Within PBE+D3(BJ), a free-standing 2D crystal of monoclinic HfSnS4 (C2/m) (1 monolayer) is found to have an average distance from each atom to its closest neighbor of 2.551 Å, a thickness d from the bottommost to the topmost atom of 2.945 Å, a unit-cell edge length a of 3.627 Å and a b of 6.360 Å. A free-standing 2D crystal of O1-nickel dioxide (P-3m1) (3L) was studied in rev-vdW-DF2, where its average distance from each atom to its closest neighbor equals 1.876 Å, its thickness d from the bottommost to the topmost atom equals 10.61 Å and its mean interlayer spacing ⟨d⟩ equals 4.360 Å. The (10-10) facet of w-boron nitride (P63mc) (film 4.4 angstroms in thickness) was studied in DFT-r2SCAN, where its average distance from each atom to its closest neighbor equals 1.417 Å, its distance between the top and bottom atomic planes of the slab equals 3.441 Å and its minimum interatomic distance equals 1.417 Å. The (1 1 0) facet of half-Heusler ZrPtSn (film 6.8 angstroms in thickness) was studied in DFT-r2SCAN, where its average distance from each atom to its closest neighbor equals 2.703 Å, its distance between the top and bottom atomic planes of the slab equals 4.907 Å and its minimum interatomic distance equals 2.626 Å. A (0001)-oriented film of tellurium (≈14 Å thick, Te → S substitution at the outermost Te sites) was studied in DFT-PBE (remark: doubtful), where its average distance from each atom to its closest neighbor equals 2.597 Å and its d_NN between a substituted site and the rest of the film equals 2.362 Å. Within DFT-PBEsol, the (11-20) facet of rhombohedral ordered InGa0.5Al0.5O3 (R-3) (film 5.3 angstroms in thickness) is found to have an average distance from each atom to its closest neighbor of 1.911 Å, a distance between the top and bottom atomic planes of the slab of 4.528 Å and a minimum interatomic distance of 1.816 Å. Within DFT-PBEsol, the (0 0 1) facet of orthorhombic TiCoSi (Pnma) (film 10.2 angstroms in thickness) is found to have an average distance from each atom to its closest neighbor of 2.340 Å, a distance between the top and bottom atomic planes of the slab of 8.900 Å and a minimum interatomic distance of 2.218 Å. Within DFT-PBE, the (1 0 0) facet of tetragonal ordered Si2.5Ge1.5C (I-4m2) (film 5.4 angstroms in thickness) is found to have an average distance from each atom to its closest neighbor of 2.120 Å, a distance between the top and bottom atomic planes of the slab of 4.739 Å and a minimum interatomic distance of 1.876 Å. Within DFT-PBE, the (1 1 0) facet of tetragonal Ta2W (P4/mmm) (film 9.2 angstroms in thickness) is found to have an average distance from each atom to its closest neighbor of 2.737 Å, a distance between the top and bottom atomic planes of the slab of 6.780 Å and a minimum interatomic distance of 2.706 Å. The (10-10) facet of rhombohedral cesium dichloroiodide (R-3m) (film 3.6 angstroms in thickness) was studied in DFT-r2SCAN, where its average distance from each atom to its closest neighbor equals 2.753 Å, its distance between the top and bottom atomic planes of the slab equals 6.431 Å and its minimum interatomic distance equals 2.501 Å. The (11-20) facet of rhombohedral Al2AsBi (R3m) (film 8.4 angstroms in thickness) was studied in DFT (LDA), where its average distance from each atom to its closest neighbor equals 2.509 Å, its distance between the top and bottom atomic planes of the slab equals 7.489 Å and its minimum interatomic distance equals 2.432 Å. The (1 0 0) facet of orthorhombic Si2CGe (Pmn21) (film 5.0 angstroms in thickness) was studied in DFT (LDA), where its average distance from each atom to its closest neighbor equals 1.987 Å, its distance between the top and bottom atomic planes of the slab equals 4.637 Å and its minimum interatomic distance equals 1.810 Å.